Computed values

A Zr atom (bonded to 6 O at 2.08 to 2.25 Å and 1 N at 2.72 Å; 1.9 Å from the defect's centre; 2.7 Å into the amorphous ZrO2 from the electrode's outer plane) at an O vacancy (2.0 Å into the amorphous ZrO2 from the electrode's outer plane) in a stack of TiN(001)/amorphous ZrO2/TiN(001) with an excess of 5.2 O atoms nm⁻² was studied in PBEsol ΔSCF on r2SCAN geometries (remark: atoms' shifts narrowly missed their lab check; one small model of the interface; includes a wider rearrangement of the stack; atoms move off their sites; the defect has rebonded away from its first site; a final state screened by an electron from the metal, up to 1 eV under the poorly screened one), where its core-level Zr 3d binding-energy shift (relative to the same atom without the defect) equals 0.08 eV, its initial-state part of the Zr 3d shift (relative to the same atom without the defect) equals 0.20 eV and its final-state (screening) part of the Zr 3d shift (relative to the same atom without the defect) equals -0.12 eV.